DFT results

[PET-MAD-S 1.6 (machine-learned potential)] Ba1 La2 O6 Sn1 (R3): average volume per atom = 16.9 A^3/atom
[DFT-PBEsol] Ca1 Cl1 O6 Rh1 (P312): Debye temperature (elastic) = 533.8 K